DFT results

amorphous In2O3, reaction In-O + H2O → In-OH + H-O of one molecule with one In-O bond, at one 2.23 Å bond picked as typical, with the attacked In bonded to 6 O, and the leaving O to 4 In at angles of 101°, 103° and 114° to the bond; PBE0-D3(BJ) on r2SCAN+rVV10 geometries (remark: not checked against measurements; a learned potential made the glass; other bonds change too; the search is unsure in glasses with a metal; includes a lasting rearrangement of the glass); energy of the molecule beside the bond before it reacts (relative to the free gas and the empty glass): -0.21 eV
free pair of neutral calcium and osmium atoms, ΔE = E_pair − ΣE_atom, lowest electronic state identified; scalar-relativistic r2SCAN (remark: not checked against measurements); interaction energy (0.7 Å apart): 642.9 eV; interaction energy (0.8 Å apart): 375.9 eV; interaction energy (0.9 Å apart): 223.2 eV
formation of Al(N(CH3)2)3Cl* and Cu* from Al(N(CH3)2)3* and CuCl* on the Al-terminated (001) facet of θ-phase CuAl2; rev-vdW-DF2 (remark: this method puts whole depositions too far uphill; the surface itself rearranges); reaction energy (each species adsorbed separately): -0.33 eV
zinc-blende aluminum phosphide, sulfur at the phosphorus position (S_P), 1E20 defects/cc, defect charge +1, free-carrier scattering off; HSE06 (partly with r2SCAN force constants) + T-matrix and Boltzmann transport (remark: the same calculation in r2SCAN missed its lab check on dopants that give free carriers; the defect's scattering is probably a little low); reduction of the lattice thermal conductivity at 300 K: 7.4 %; added thermal resistivity at 300 K: 0.76 m K/kW
gas-phase dissociative ionization e⁻ + InMe2(SiMe3) → InMe(SiMe3)⁺ + CH3 + 2 e⁻; B2GP-PLYP-D3(BJ)//ωB97X-D3(BJ) (remark: not checked against measurements); thermochemical threshold energy at 0 K: 7.88 eV
electron ionization of gaseous SnCl3(NH2) with neutral loss of SnCl3 to leave NH2⁺ and 2 free electrons; CCSD(T)//ωB97X-D3(BJ) (remark: not checked against measurements); thermochemical threshold energy at 0 K: 14.23 eV
clean Si-Co-Si trilayer-terminated CoSi2(111), N atom (in C2CoNO3; bonded to O and Co) of reacted Co(CO)3(NO) (split into C2CoNO3 (on Co and Si) and CO (on Co)), areal coverage of 0.91 per square nanometer; r2SCAN ΔSCF on r2SCAN+rVV10 geometries (remark: its lab check passed, but had no case like this; other products may be lower); core-level N 1s binding energy (from the Fermi level, calibrated to one measured line): 400.44 eV
dried amorphous SiO2, with strained, exposed Si and 1.4 free OH per nm², reaction SiH3Me → SiCH5* + H* (SiH3Me = methylsilane), 1.45 nm² cell, gas at 10 Pa; transition-state theory on HSE06-D3(BJ)//r2SCAN+rVV10 (remark: r2SCAN+rVV10 missed its lab check on sticking probabilities; one patch of a glass that a learned potential made; the product can fall back, so it assumes a further step that takes 1 s; the slab has a lower form; with estimated vibrations); log10 of the net rate per site in s⁻¹, ignoring competing reactions (150 °C): 0.6; log10 of the net rate per site in s⁻¹, ignoring competing reactions (250 °C): 0.5; log10 of the net rate per site in s⁻¹, ignoring competing reactions (350 °C): -1.0; log10 of the net rate per site in s⁻¹, ignoring competing reactions (450 °C): -2.6
interstitial O in amorphous In-Ga-Zn oxide (In:Ga:Zn = 1:1:4), at a site where it rests at charge 0 as a peroxide ion, with O bonded to Zn at 1.94 Å, Zn at 1.94 Å, In at 2.54 Å, and O bonded to In at 2.12 Å, Zn at 2.21 Å, Fermi level at the conduction band minimum, against ½O2; r2SCAN (remark: a learned potential made the glass; not checked against measurements, and a related check on crystals missed; a single hole may be bound too weakly; one site in one model; a lower form of another sort isn't counted); formation energy (charge -1): 0.21 eV
bond-breaking step that turns adsorbed Al(C2H5)Cl2 into adsorbed Al(C2H5)Cl plus chlorine adatom on Al/Co-terminated CoAl(110); r2SCAN+rVV10//rev-vdW-DF2 (remark: this method puts whole depositions too far uphill; the slab's lower magnetic state isn't used); reaction energy (each species adsorbed separately): -0.66 eV
gas-phase reaction Al(N(CH3)2)2(Me-amd) → Al(N(CH3)2)2 + Me-amd, Me-amd: N,N'-dimethylacetamidinate; CCSD(T)//PBE0-D3(BJ) (remark: not checked against measurements; the program warned about an electronic state); reaction enthalpy at 298 K: 505.7 kJ/mol
vacancy of S beside a vacancy of S across the layer in free-standing monolayer 2H-WS2; r2SCAN+rVV10 + SOC (remark: such values missed their lab check); transition level above valence band (0/-1): 1.48 eV; transition level below conduction band (0/-1): 0.23 eV; transition level relative to the vacuum level (0/-1): -4.24 eV